Calculated properties

Calculations on TaW (#65) with r2SCAN meta-GGA yield a volume of 16.9 Å³ per atom.